dissociation of adsorbed Ru(acac)2(CO)2 into Ru(acac)(CO)2* and acac* on ruthenium(10-15) bearing an Al precoverage of 5.9 nm⁻², 1.69 nm² cell, acac: acetylacetonate; r2SCAN+rVV10//rev-vdW-DF2 (remark: the same calculation in rev-vdW-DF2 missed its lab check on clean surfaces' barriers; the barrier may be too high, as the path starts above the reactants' lowest state; the clean surface was searched harder than the layer; an earlier saddle may be higher; the clean surface's value is doubtful; it binds differently on the clean surface); energy of the transition state less that on the clean surface, both relative to the gas: -0.36 eV
the reaction Ir(EtCp)(chd)* → Ir(cyclo[C(CHCH3)CHCHCHCH])(chd)* + H* on Ir(111) precovered with 5.6 NH per nm², 1.61 nm² cell, chd: 1,3-cyclohexadiene; r2SCAN+rVV10//rev-vdW-DF2 (remark: the same calculation in rev-vdW-DF2 missed its lab check on clean surfaces' barriers; the barrier may be too high, as the path starts above the reactants' lowest state; counts from the reactant's rearranged layer; the top may be too high, as its layer is in a higher form than the reactant's; the search may have missed a lower arrangement of the layer; it binds differently on the clean surface); energy of the transition state less that on the clean surface, both relative to the gas: 1.35 eV
the reaction Rh(C2H4)2(acac)* → Rh(CH3C(O)CHC(CH2)O)(C2H4)2* + H* on Rh(111) precovered with 10.2 Si per nm², 1.57 nm² cell, acac: acetylacetonate; rev-vdW-DF2 (remark: this method missed its lab check on clean surfaces' barriers; the surface itself rearranges; the clean surface's value is doubtful; it binds differently on the clean surface); energy of the transition state less that on the clean surface, both relative to the gas: -0.56 eV
Mo((CH3)3CN)2Cl2* → Mo((CH3)3CN)2Cl* + Cl* over Mo(110) at 14.3 preadsorbed Zn per nm², slab area 1.75 × 10⁻¹⁴ cm² per cell; rev-vdW-DF2 (remark: this method missed its lab check on clean surfaces' barriers; the clean surface's value is doubtful); energy of the transition state less that on the clean surface, both relative to the gas: 4.04 eV